Computed values

MgPb4TeSe4 (space group I4/m), keeping the Pb4CdTeSe4 lattice | DFT-PBEsol | theoretical minimum direct band gap: 0.927 eV
Sr3SSe2 (space group P-3m1), ε_[1-100] = -0.5%, uniaxial | HISS | theoretical minimum direct band gap: 4.091 eV | strain energy per atom: 0.163 meV per atom | uniaxial stress σ (positive in tension): -0.354 GPa